According to r²SCAN+rVV10, BiPd3O6 in Cmmm has a volume of 12 Å³/atom.